Simulation summary

gaseous RuCl(CO)3⁻, singlet, anion of: tricarbonylchlororuthenium by ωB97X-D3(BJ) => Ru Hirshfeld charge 0.09 e, Cl Hirshfeld charge -0.46 e, lowest sum of C and O Hirshfeld charges within one carbonyl ligand -0.24 e, most positive Hirshfeld charge on a single CO ligand -0.20 e
gaseous RuCl2Br⁺, triplet, cation of: bromodichlororuthenium by ωB97X-D3(BJ) (remark: a ground state's spin is unsure) => Ru Hirshfeld charge 0.58 e, net charge on each Cl atom from Hirshfeld population analysis 0.11 e, Br Hirshfeld charge 0.20 e, Hirshfeld spin density on Ru 1.51, Hirshfeld spin population per Cl atom 0.16, Hirshfeld spin density on Br 0.17
gaseous RuCl3, name: ruthenium trichloride by ωB97X-D3(BJ) => Ru Hirshfeld charge 0.49 e, minimum Hirshfeld charge on a single Cl atom -0.19 e, Hirshfeld charge of the most positive chlorine atom -0.12 e, Hirshfeld spin density on Ru 2.32, Hirshfeld spin population per Cl atom 0.23
gaseous RuMe4, name: tetramethylruthenium by ωB97X-D3(BJ) => Ru Hirshfeld charge 0.50 e, Hirshfeld partial charge on each Me ligand -0.13 e
gaseous Ru(NH2), name: amidoruthenium by ωB97X-D3(BJ) => Ru Hirshfeld charge 0.21 e, amido ligand charge (Hirshfeld) -0.22 e, Hirshfeld spin density on Ru 2.80, Hirshfeld-integrated spin density on the amide (NH2) ligand 0.20
gaseous RuF2(CO)4⁻, doublet, in loosely held pieces, anion of: tetracarbonyldifluororuthenium by ωB97X-D3(BJ) => Ru Hirshfeld charge 0.34 e, net charge on each F atom from Hirshfeld population analysis -0.41 e, Hirshfeld spin density on Ru 0.60, Hirshfeld spin population per F atom 0.03
gaseous Ru(C2Me2)(CO)3⁺, doublet, cation of: (2-butyne)tricarbonylruthenium by ωB97X-D3(BJ) => Ru Hirshfeld charge 0.36 e, Hirshfeld charge on the 2-butyne ligand 0.29 e, lowest sum of C and O Hirshfeld charges within one carbonyl ligand 0.09 e, most positive Hirshfeld charge on a single CO ligand 0.13 e, Hirshfeld spin density on Ru 0.97, Hirshfeld spin population on the 2-butyne ligand 0.02
gaseous Ru(dmbd)⁺, doublet, cation of: (2,3-dimethylbutadiene)ruthenium by ωB97X-D3(BJ) => Ru Hirshfeld charge 0.65 e, Hirshfeld charge on the 2,3-dimethylbutadiene ligand 0.35 e, Hirshfeld spin density on Ru 1.03, Hirshfeld spin population on the 2,3-dimethylbutadiene ligand -0.03
gaseous Ru(allyl)Cl(CO)2, name: (allyl)dicarbonylchlororuthenium by ωB97X-D3(BJ) => Ru Hirshfeld charge 0.35 e, stockholder (Hirshfeld) charge of the coordinated allyl 0.03 e, Cl Hirshfeld charge -0.35 e, lowest sum of C and O Hirshfeld charges within one carbonyl ligand -0.04 e, most positive Hirshfeld charge on a single CO ligand 0.01 e
gaseous Ru(acac)(CO)2⁺, singlet, cation of: (acetylacetonato)dicarbonylruthenium by ωB97X-D3(BJ) => Ru Hirshfeld charge 0.62 e, Hirshfeld fragment charge q(acac) 0.13 e, Hirshfeld charge q(CO) of each carbonyl ligand 0.12 e
gaseous RuCpH, name: (cyclopentadienyl)hydridoruthenium by ωB97X-D3(BJ) => Ru Hirshfeld charge 0.34 e, net Hirshfeld charge on the C₅H₅ ligand -0.14 e, Hirshfeld partial charge on the terminal hydrogen bound to the central ruthenium -0.20 e
gaseous RuI2(CO)4⁺, doublet, rearranged, cation of: tetracarbonyldiiodoruthenium by ωB97X-D3(BJ) => Ru Hirshfeld charge 0.28 e, net charge on each I atom from Hirshfeld population analysis 0.11 e, Hirshfeld spin density on Ru 0.02, Hirshfeld spin population per I atom 0.49